First-principles data

Crystal & Symmetry & System & Method & Remark & Result \\
\hline
Ca₂Au₂PSb & P3m1, no. 156 & (112̄0) face, 6.7 Å film & r²SCAN & doubtful: it includes the strain energy of another functional's geometry & surface energy σ 0.5 J/m2 \\
HfTaFe₂Ga₁₀ & I4/mmm, no. 139 & - & AM05 & - & DOS near EF (about ±0.4 eV) 0.441 states/eV per atom \\